First-principles data

At the ωB97M-V//ωB97X-D3(BJ) level, the gas-phase ion-pair formation e⁻ + ZrCl3(SMe) → ZrCl3⁺ + SMe⁻ + e⁻ (remark: not checked against measurements) shows a minimum energy thermochemically required for the reaction at 0 K of 9.60 eV.